compound  symmetry  system  method  remark  result
C  Fd-3m  V replacing C at the coherent twin interface with (111) twin plane, in the q = +1 charge state  r²SCAN  not checked against measurements; the charge may not stay on the guest; a lower structure may be missing  E_seg at the site nearest the fault plane, negative for binding 0.121 eV; ΔE_seg (most favorable site near the fault, negative = segregation favored) -0.440 eV
the reaction Pt(PF3)* → Pt* + PF3* on Pt(111)  -  -  rev-vdW-DF2  this method puts whole depositions too far uphill  reaction energy with each species adsorbed separately 0.24 eV